First-principles data

Calculations on an O atom (bonded to 2 Ga and 1 Zn at 1.84 to 1.96 Å) in amorphous ternary oxide containing gallium and zinc in a mole ratio of 1 to 1 (quenched, defect-free, sample ID 3) with LAK on r2SCAN geometries (remark: such values missed their lab check; a learned potential made the glass) yield a ¹⁷O NMR quadrupolar coupling parameter C_Q of 4.62 MHz. With hybrid DFT (HSE06), we obtain for Ga on As's site near the interface of HfO2 on GaAs(110) (5.2 Å into the GaAs from interface 1, the upper (110) face of GaAs against HfO2, at a site bonded to 4 Ga) (remark: one site in one model; this method missed its lab check) a (+1/0) charge transition level above the VBM of GaAs of 0.05 eV, an E_CBM(GaAs) − ε(+1/0) of 1.20 eV, an ε(+1/0) − E_VBM, a-HfO₂ of 3.47 eV, a CTL (+1/0) depth below the a-HfO₂ CBM of 2.08 eV, a (0/-1) charge transition level above the VBM of GaAs of 0.46 eV and an E_CBM(GaAs) − ε(0/-1) of 0.79 eV. Calculations on Hf₀.₅Zr₀.₅O₂ with the monoclinic P21/c structure and dual cation substitution by La (6.25%) and W (3.12%) (unstressed, disorder represented by a single Zr₁₅Hf₁₄La₂WO₆₄ quasirandom cell) with DFT (r2SCAN) (remark: not checked against measurements) yield a mean optical dielectric constant of 4.75. Calculations on Nb1 Si2 [P6₂22, No. 180] (C40 structure, uniaxial tension along [101̄0], all other stress components relaxed) with DFT (r2SCAN) yield an E_strain at tensile strain ε = 1% of 1.5 meV/atom, an E_strain at tensile strain ε = 2.5% of 9.1 meV/atom, an E_strain at tensile strain ε = 5% of 33.8 meV/atom, an E_strain at tensile strain ε = 7.5% of 70.8 meV/atom, an E_strain at tensile strain ε = 10% of 116.7 meV/atom and an E_strain at tensile strain ε = 12.5% of 168.8 meV/atom.